r²SCAN + dilute-defect thermodynamics run on LaSi2 (I41/amd), 0.2 at.% excess La (remark: this method missed its lab check on diffusion in compounds; a lower path may exist) finished: effective activation energy at 300 °C of diffusion by the La vacancy, formation plus migration (in the basal plane) = 5.59 eV, effective activation energy at 300 °C of diffusion by the divacancy, formation plus migration (in the basal plane) = 4.11 eV, effective activation energy at 300 °C of diffusion by the La interstitial, formation plus migration (in the basal plane) = 6.70 eV, effective activation energy at 300 °C of diffusion by the Si interstitial, formation plus migration (in the basal plane) = 4.08 eV